1. clean β-Ga$_2$O$_3$(010), reaction Ga(Me2amd)* + H(Me2amd)(g) → Ga(Me2amd)2* + H* (on O) (Me2amd = N,N'-dimethylacetamidinate) at a top Ga atom (originally bonded to 3 O), surface area of 1.37 nm² per cell: RPBE//r²SCAN+rVV10 (remark: not checked against measurements; a state may be metastable; the surface is metastable, as it has a lower form) reaction energy of the ligand's uptake -1.40 eV
2. β-ZrF$_4$(100) carrying one extra ZrF$_4$ formula unit, reaction Zr(C2H5)2* + F* + C2H6(g) → Zr(C2H5)3* + HF(g) at the added Zr atom (originally bonded to 6 F), surface area of 1.54 nm² per cell: r²SCAN+rVV10 (remark: not checked against measurements) reaction energy of the ligand's uptake 3.33 eV
3. HfF$_4$ in amorphous form, reaction HfI3* + F* + SiI4(g) → HfI4* + SiFI3(g) at a top Hf atom (originally bonded to 6 F), surface area of 1.39 nm² per cell: ωB97M-V//r²SCAN+rVV10 (remark: not checked against measurements; a state may be metastable; one site of one small amorphous model) reaction energy of the ligand's uptake 0.53 eV
4. ZrF$_4$(100) in the β phase, reaction Zr(acac)2* + F* + Sn(acac)2(g) → Zr(acac)3* + SnF(acac)(g) at a top Zr atom (originally bonded to 6 F), surface area of 1.54 nm² per cell: rev-vdW-DF2//r²SCAN+rVV10 (remark: not checked against measurements; a state may be metastable; crowded by its periodic images) reaction energy of the ligand's uptake 0.22 eV
5. Cu(111) surface with an adatom, reaction Cu(Me2amd)* + H(Me2amd)(g) → Cu(Me2amd)2* + 0.5 H2(g) (Me2amd = N,N'-dimethylacetamidinate) at the added Cu atom (originally bonded to 3 Cu), surface area of 1.37 nm² per cell: RPBE//r²SCAN+rVV10 (remark: not checked against measurements) reaction energy of the ligand's uptake 0.29 eV
6. AlOF in amorphous form, reaction Al* + F* + Al(CH3)3(g) → Al(CH3)* + AlF(CH3)2(g) at a top Al atom (originally bonded to 4 F and 2 O), rebuilt surface geometry, in-plane cell area 1.39 nm²: ωB97M-V//r²SCAN+rVV10 (remark: not checked against measurements; one site of one small amorphous model) reaction energy of the ligand's uptake -0.03 eV
7. amorphous HfO$_2$ surface with an F coverage of 6.7 nm⁻², reaction Hf(acac)2* + F* + Hacac(g) → Hf(acac)3* + HF(g) at a top Hf atom (originally bonded to 5 F and 1 O), surface area of 1.19 nm² per cell: RPBE//r²SCAN+rVV10 (remark: not checked against measurements; a state may be metastable; crowded by its periodic images; one patch of a glass that a learned potential made; the surface is metastable, as it has a lower form) reaction energy of the ligand's uptake 1.37 eV
8. YF$_3$ (010) surface, reaction Y* + F* + HI(g) → YI* + HF(g) at a top Y atom (originally bonded to 8 F), surface area of 1.66 nm² per cell: HSE06-D3(BJ)//r²SCAN+rVV10 (remark: not checked against measurements) reaction energy of the ligand's uptake -0.06 eV